formula	symmetry	system	method	remark	result
Ca2MnO3	Immm	-	r²SCAN	doubtful	hole effective mass (harmonic mean over directions) 5.943 mₑ
Cu6TaVTe8	P-4m2	-	r²SCAN	-	me* 1.26 mₑ
orthorhombic CuCo6Ti5	Immm, No. 71	+1.5% uniaxial strain parallel to [001]	EAM (force field)	doubtful: it relaxed to a cell whose proportions differ from the given one's by over 8%	volume 13.8 Å³ per atom
trigonal Zr3S3Se2Te	P3m1, No. 156	+0.8% (0001) biaxial strain	r²SCAN+D3(BJ)	-	electronic DOS in a window of about ±0.2 eV centered on the Fermi energy 0.197 states/eV per atom; strain energy per atom 1.050 meV/atom; mean in-plane normal stress in the tension-positive convention 1.000 GPa
tetragonal Al5Co4Mo	P4/mmm, No. 123	-3% (100) biaxial strain	PBEsol	doubtful: the average over energy may be far from the value at the Fermi level itself, and can even change the other way	electronic DOS in a window of about ±0.2 eV centered on the Fermi energy 0.595 states/eV per atom
monoclinic PbGeBr4	P2/m, No. 10	-	LDA	without LO-TO splitting	highest phonon wavenumber at q = 0 (without LO–TO splitting) 178 1/cm
tetragonal SbSeO	I4/mmm, No. 139	using the BiSeO cell parameters	HSE06	-	theoretical VBM–CBM gap 0.49 eV
YZnPb	P63/mmc	-	r²SCAN+SOC	-	electronic DOS in a window of about ±0.4 eV centered on the Fermi energy 0.172 states/eV per atom
orthorhombic AlFeMn2V2	Cmcm, No. 63	-	PET-OMat-S (machine-learned potential)	-	formation energy -0.16 eV/atom
cubic Rh3Cr	Pm-3m, No. 221	+2% (001) biaxial strain	r²SCAN	-	theoretical VBM–CBM gap 0.00 eV
monoclinic O	C2/m, No. 12	at 1.5 GPa	RS-DDH	-	theoretical Eg (direct) 2.548 eV
V2Pt2S6TeSe	Cm	on the lattice of Nb2Pt2S6TeSe	HSE06	doubtful: the cells may be in different spin or electronic states, so their differences needn't come from the stated change	electronic DOS in a window of about ±0.4 eV centered on the Fermi energy 0.135 states/eV per atom; spin polarization near the Fermi level 41.66 %; maximum spin magnetic moment on a single atom 1.248 Bohr magnetons
Zr6NiGe2	P-62m	-	GAM	-	formation energy -0.51 eV/atom
hexagonal Zn3S2Se	P63mc, No. 186	at 2 GPa	SevenNet-l3i5 (machine-learned potential)	-	volume 20.8 Å³ per atom
monoclinic CuCa2Ge2	C2/m, No. 12	uniaxial ε_[100] = +1%, ε⊥ = 0	r²SCAN	-	average nearest-neighbour interatomic distance 2.735 angstrom; smallest first-neighbour distance of germanium 2.506 angstrom; first-shell Ge bond distance (max.) 3.266 angstrom
rhombohedral Al3BP4	R3m, No. 160	-	PBEsol	-	hole effective mass (harmonic mean over directions) 0.336 mₑ